r2SCAN+rVV10 gives Pb₂SnSe₃ (No. 139) (remark: doubtful: it includes the strain energy of another functional's geometry) a heat of formation of -0.6 eV per atom.
DFT (PBE) gives the point defect v_Ga× (3-fold site) in AuGa₈Sb (No. 5) (30-atom cell) an average displacement of first-nearest-neighbor atoms away from the defect site of -0.079 Å and a largest host-atom relaxation distance of 1.118 Å.
DFT (PBEsol) predicts that the point defect v_Te× in paratellurite (tellurium dioxide) (24-atom cell) has an average displacement of first-nearest-neighbor atoms away from the defect site of 0.327 Å and a largest host-atom relaxation distance of 1.019 Å.
DFT (PBE) predicts that Al₄SbAs₃ (No. 215) has an average volume per atom of 25 Å3/atom.
DFT (PBEsol) predicts that a neutral O vacancy (next to 3 In and 1 Mg) in MgCdIn4O8 (F-43m) (28-atom cell, from the pure elements) has an E_form of 4.3 eV.
PET-MAD-S 1.6 (machine-learned potential) gives a (001)-oriented surface of TiTa₂Si₆ (No. 21) (13.2 Å film) a specific surface energy of 2.3 J/m².
DFT-LDA gives Y2BiO2 (I4/mmm) a heat of formation of -3.0 eV per atom.
PET-OMAD-S+D3(BJ) (machine-learned potential) predicts that HfSnS₂Se₂ (No. 6) has an average volume per atom of 22 Å3/atom.
DFT (PBEsol) gives SnGeSi₆O₁₆ (No. 12) an average volume per atom of 9 Å3/atom.
DFT (PBEsol) predicts that CsKY2Cd2N4 (I-42m) has an average volume per atom of 23 Å3/atom.
PBE+D3(BJ) predicts that a nanosheet of CdI2-type platinum diselenide (2 layers) has an average distance from each atom to its closest neighbor of 2.518 Å, a distance between the outermost atomic planes of 7.608 Å and an average layer-to-layer distance of 4.978 Å.
Experiment gives the (001) surface of Ag (Fm-3m) a work function of 4.64 eV (fcc, single crystal, (001) face). DFT (PBEsol) gives a (001)-oriented surface of face-centered cubic silver (8.3 Å film) a vacuum work function of 4.3 eV.
rev-vdW-DF2 gives Sn2Ge2SSe3 (Pm) a lattice constant a of 4.412 Å, a lattice parameter b of 3.986 Å, a cell parameter along the c axis of 11.26 Å, a ρ of 5.467 g/cc, an average distance from each atom to its closest neighbor of 2.580 Å and an angle β between the conventional lattice vectors a and c of 90.36 °.
r2SCAN meta-GGA predicts that the (100) surface of MgNi2P (Pnma) (16.0 Å film) (remark: doubtful: it includes the strain energy of another functional's geometry) has a specific surface energy of 1.5 J/m².
In experiments on undoped BeO (P63mc), the band gap is 10.6 eV. HSE06@PBE gives Zn substituting for Be in BeO (P42/mnm) (1 in 16) a computed maximum bandgap in the neighbourhood of the Fermi energy of 7.934 eV and a computed electronic gap between occupied and empty levels of 7.934 eV.
DFT (PBE) predicts that the point defect Ta_Nb in full-Heusler NbFe₂Al (No. 225) (1 in 8) has a lattice constant a of 5.907 Å, a ⟨d_NN⟩ (dopant site, 8-fold coordination) of 2.558 Å and a volume change per atom of -0.007 %.
DFT-LDA gives a (010)-oriented surface of Fe₃Co (No. 65) (8.1 Å film) a vacuum work function of 5.2 eV.
SevenNet-l3i5 (machine-learned potential) predicts that a (100)-oriented surface of CaAgCoAs₂ (No. 119) (4.1 Å film) has a specific surface energy of 0.5 J/m².
DFT (PBEsol) predicts that a vanadium substitutional on Nb in NbCo₂ (No. 227) (1 in 8) has a lattice constant a of 6.613 Å, a ⟨d_NN⟩ (dopant site, 16-fold coordination) of 2.739 Å and a volume change per atom of -1.137 %.
MACE-MPA-0 (machine-learned potential) predicts that the point defect v_In× in In₂AlPAs₂ (No. 8) (30-atom cell, from the pure elements) has an E_form of 2.5 eV.
DFT (PBEsol) gives the (010) surface of Ge2Sb2Te5 (Cm) (6.0 Å film) a VBM depth below vacuum of 4.4 eV.
DFT (PBEsol) predicts that a (010)-oriented surface of Nb₂WMo₂ (No. 42) (4.6 Å film) has a vacuum work function of 4.2 eV.
PET-MAD-S 1.6 (machine-learned potential) gives Mg₂ZnHgSTe₃ (No. 25) a polycrystalline transverse sound velocity of 1.812 km s⁻¹ and a Debye temperature (elastic) of 195.0 K.
MEAM (force field) predicts that a (100)-oriented surface of Pd₂Ni₅ (No. 12) (8.3 Å film) has a specific surface energy of 1.7 J/m².